Simulation summary

[r2SCAN+rVV10] C9H10EuNO12 [P-1]: elastic constant (C24) = 5.2 GPa, elastic constant (C25) = -2.9 GPa, elastic constant (C26) = 0.0 GPa, elastic constant (C34) = 2.8 GPa, elastic constant (C35) = 1.6 GPa, elastic constant (C36) = 5.6 GPa
[r2SCAN+rVV10 shifted to the HSE06 gap] C2H7N11 [P-1]: onset of direct absorption at 1 per μm = 4.90 eV, calculated onset above band gap = 0.16 eV, onset of direct absorption at 10 per μm = 5.44 eV, direct absorption at 589 nm = 0.00 per μm, efficiency of an ideal solar cell 0.5 μm thick by direct absorption = 0.0 %
[r²SCAN] Ti2Zn2Ga [Cmmm]: quadrupole coupling size (Zn) = 11.2 MHz, highest NQR line (Zn) = 3.02 MHz, field gradient Vzz (Ga) = -8.91 ×10²¹ V/m², field gradient's asymmetry (Ga) = 0.07, quadrupole coupling size (Ga) = 36.8 MHz, highest NQR line (Ga) = 18.4 MHz
[r2SCAN+U] Sr2MnO4 [P2_1/c]: nearest neighbours (Mn–O) = 1.76 Å, nearest neighbours (Sr–O) = 2.44 Å
[r²SCAN] Sc2Al3Ge2 [C2/m]: bulk modulus = 94 GPa
[r²SCAN] RhPt2Ge4 [C2/m]: elastic constant (C44) = 66.1 GPa, elastic constant (C55) = 87.7 GPa, elastic constant (C66) = 85.1 GPa, elastic constant (C15) = -27.0 GPa, elastic constant (C25) = 3.7 GPa, elastic constant (C35) = -0.3 GPa
[r²SCAN] Y11Co4Zn9 [Cmmm]: mean Bader charge (Y) = 1.46 e, mean Bader charge (Co) = -1.35 e, mean Bader charge (Zn) = -1.19 e
[r2SCAN+rVV10] C6H17NO2P2 [P-1]: shear modulus = 6.9 GPa, Young's modulus = 17.8 GPa, Poisson ratio = 0.29, density = 1.42 g/cm³, hydrostatic bulk modulus = 13.9 GPa, universal anisotropy index = 1.6
[r²SCAN] B20 NiSi: mean Bader charge (Ni) = -0.35 e, mean Bader charge (Si) = 0.35 e
[r2SCAN shifted to the HSE06 gap] Bi2ZnSnO6 [P21/c]: onset of direct absorption at 1 per μm = 4.14 eV, calculated onset above band gap = 0.11 eV, onset of direct absorption at 10 per μm = 4.29 eV, direct absorption at 589 nm = 0.00 per μm, efficiency of an ideal solar cell 0.5 μm thick by direct absorption = 0.0 %
[r²SCAN] Fr2SiO2(OH)2 [P-1]: nearest neighbours (H–O) = 0.98 Å, nearest neighbours (Si–O) = 1.59 Å, nearest neighbours (Fr–O) = 3.05 Å
[HSE06] PbYSbI2 [P3m1]: calculated least direct gap = 2.38 eV, calculated band gap with spin-orbit coupling = 1.38 eV, calculated least direct gap with spin-orbit coupling = 1.66 eV
[r²SCAN] Mg3Ag2Au [P4/mmm]: shear modulus = 33.8 GPa, Young's modulus = 88.5 GPa, Poisson ratio = 0.31, density = 7.53 g/cm³, hydrostatic bulk modulus = 76.8 GPa, universal anisotropy index = 2.1
[r2SCAN+rVV10] La3BiNTe [P2_1/m]: mean Bader charge (La) = 1.59 e, mean Bader charge (Bi) = -1.69 e, mean Bader charge (N) = -1.68 e, mean Bader charge (Te) = -1.41 e
[r2SCAN+rVV10] C10H12N6O [C2/c]: distance to the next valence band = 0.55 eV
[r2SCAN+U] K6CoF8 [R-3m]: mean electron mass = 0.96 m_e
[r2SCAN+rVV10] CaLa2GaN [P4/mmm]: plasma frequency = 1.96 eV, rms Fermi velocity = 3.40 ×10⁵ m/s, resistivity times mean free path = 46.7 ×10⁻¹⁶ Ω m², lowest plasma frequency = 1.89 eV, highest plasma frequency = 1.99 eV, resistivity times mean free path along best axis = 45.5 ×10⁻¹⁶ Ω m²
[HSE06] CaCoF4 [I4_1/a]: calculated least direct gap = 5.90 eV
[r2SCAN shifted to the HSE06 gap] SrCaAs2O7 [P-1]: refractive index at long wavelengths = 1.72, electronic permittivity = 2.97, refractive index at 589 nm = 1.74, birefringence at long wavelengths = 0.017, birefringence at 589 nm = 0.017, Abbe number = 54
[r²SCAN] Ti4Pd2N [Fd-3m]: volume = 14.1 Å³/atom
[r²SCAN] ZrRuGa5 [P4/mmm] (remark: metallic, and in good metals electrons carry most of the heat): bulk over shear modulus = 2.18, longitudinal sound speed = 5.04 km/s, transverse sound speed = 2.69 km/s, mean sound speed = 3.00 km/s, Debye temperature = 349 K, minimum lattice thermal conductivity = 0.88 W/(m K)
[r2SCAN+rVV10] Cs4NaNp3Se8 [R-3m]: net moment = 0.62 μB/atom
[r²SCAN] YNiRuB2 [I-4m2]: interband ε2 (0.5 eV) = 28, interband ε2 (0.75 eV) = 42, interband ε2 (1 eV) = 23, interband ε2 (1.25 eV) = 16, interband ε2 (1.5 eV) = 18, interband ε2 (2 eV) = 20
[HSE06] NiCo2F6 [P4_2/mnm]: sizes of the largest moments within atomic spheres (Co) = 2.65 μB, sizes of the largest moments within atomic spheres (Ni) = 1.76 μB